HfO2 (hafnia) (Pca21), N-on-O substitution, on the O site with 3 Hf neighbours at a mean 2.10 Å, net spin 1 μB at charge +2 and 0 μB at charge +1, in a metastable form at charge +2 | hybrid DFT (HSE06) (remark: from an extrapolated curve; such barriers missed their lab check, and real ones can be far lower) | ΔE_b for hole capture, q = +1 (classical, from potential energy curves along the configuration coordinate): 0.01 eV
alpha-Al2O3 (R-3c), Ge on Al's site, net spin 1 μB at charge 0 and 0 μB at charge -1 | DFT (r2SCAN) (remark: one charge is never the lowest (negative U); such barriers missed their lab check, and real ones can be far lower) | classical thermal barrier for electron capture from the 1D configuration-coordinate model, starting charge state 0: 0.14 eV | Marcus electron-capture barrier, q = 0: 0.15 eV | ΔE_b for hole capture, q = -1 (classical, from potential energy curves along the configuration coordinate): 1.88 eV | Marcus-theory energy barrier to hole capture, initial charge -1: 1.25 eV
wurtzite gallium(III) nitride, pair made of an In-on-Ga substitution and a Zn-on-Ga substitution, net spin 1 μB at charge 0 and 0 μB at charge -1 | hybrid DFT (HSE06) (remark: such barriers missed their lab check, and real ones can be far lower) | classical thermal barrier for electron capture from the 1D configuration-coordinate model, starting charge state 0: 1.70 eV
ordered Hf0.5Zr0.5O2 (Pc), Au-on-Hf substitution, net spin 0 μB at charge -1 and 1 μB at charge -2 | hybrid DFT (HSE06) (remark: from an extrapolated curve; such barriers missed their lab check, and real ones can be far lower) | classical thermal barrier for electron capture from the 1D configuration-coordinate model, starting charge state -1: 0.34 eV